formula	system	method	remark	result
a-SiO2 (4.1 OH/nm²)	reaction OH* + Hthd → thd* + H2O (Hthd = 2,2,6,6-tetramethyl-3,5-heptanedione (enol)), 1.45 nm² surface unit cell	optB88-vdW//r²SCAN+rVV10	r2SCAN+rVV10 missed its lab check on barriers; one patch of a glass that a learned potential made; the slab has a lower form	activation energy Ea referenced to the adsorbed state 1.22 eV; transition-state energy relative to the separated reactants -0.31 eV
otherwise clean Si(001)-2×1 with one Ge atom at the nearest like top-layer site not bonded to the site	reaction SiH2* → SiH* + H* (decomposition of an adsorbed fragment; the group's H moves to a surface Si atom that is bonded to its site) bridging neighbouring atoms of two dimers in one row (Si and Si), surface cell area 2.36 nm²	HSE06-D3(BJ)//r²SCAN+rVV10	r2SCAN+rVV10 missed its lab check on barriers; the reference surface relaxed to a lower form	activation energy barrier (Ea) 1.13 eV; reverse activation energy 0.90 eV
bare Mo(110)	reaction EtI → I* + C2H5* (EtI = iodoethane), 1.12 nm² cell	RPBE//r²SCAN+rVV10	r2SCAN+rVV10 missed its lab check on barriers; a lower path may exist	activation energy Ea referenced to the adsorbed state 0.12 eV; transition-state energy relative to the separated reactants -0.43 eV
silicon (100)-(2×1) surface, dimer dangling bonds each saturated by one H	reaction Si-H* + Si(nPr)Cl3 → Si-Si(nPr)Cl2* + HCl (ligand exchange on a hydrogen-ended surface), surface cell area 1.18 nm²	rev-vdW-DF2//r²SCAN+rVV10	not checked against measurements	Ea (relative to the adsorbed state) 1.70 eV; transition-state energy relative to the separated reactants 1.31 eV; reverse barrier from the adsorbed products 1.13 eV; overall reaction barrier, maximum energy rise from any state to a subsequent state, including product desorption 1.70 eV
Si(001)-2x1:Cl containing one C atom in the subsurface position right below the reaction site	reaction H(g) + Cl* → HCl(g) (abstraction by a radical) at a surface Si atom, surface cell area 2.36 nm²	HSE06-D3(BJ)//r²SCAN+rVV10 with a ωB97M-V cluster correction	r2SCAN+rVV10 missed its lab check on barriers	Ea (relative to the adsorbed state) 0.56 eV; transition-state energy relative to the separated reactants 0.57 eV; reverse barrier from the adsorbed products 1.03 eV; overall reaction barrier, maximum energy rise from any state to a subsequent state, including product desorption 0.57 eV
OH-covered wurtzite ZnO(0001) with 5.6 bridging OH groups per nm²	reaction O-H* + AlCl3 → O-AlCl2* + HCl (first ligand exchange), surface cell area 1.08 nm²	HSE06-D3(BJ)//r²SCAN+rVV10	r2SCAN+rVV10 missed its lab check on barriers; the polar slab has an unscreened field	forward barrier from an intermediate state 2.39 eV; transition-state energy relative to the separated reactants -2.27 eV; activation energy of the reverse reaction starting from an intermediate 1.77 eV
fluorinated monoclinic HfO2(001), with 7.6 bridging F per nm²	etch step *HfF2 + *O + HF(g) + H2O(g) → *HfF2-F + *O-H + H2O(g) (HF splitting its H-F bond over HfF2 and O, with H2O as the proton's relay), surface unit cell of 1.06 nm²	r²SCAN+rVV10	not checked against measurements; no saddle was found; the barrier from the intact adsorbed state is unknown; the surface is metastable, as it has a lower form	activation energy referenced to the starting configuration of the path 0.00 eV; overall activation energy with desorption included, taken as the largest climb from any state to a later one 0.67 eV
pristine Pt(111)	reaction Ru(dmbd)(CO)3 → C9H9O3Ru* + H* (by C-H scission; Ru(dmbd)(CO)3 = tricarbonyl(2,3-dimethylbutadiene)ruthenium), 1.07 nm² surface unit cell	RPBE//r²SCAN+rVV10	r2SCAN+rVV10 missed its lab check on barriers; its electronic state is in doubt; the adsorbed molecule has a nearly broken bond	activation energy Ea referenced to the adsorbed state 0.72 eV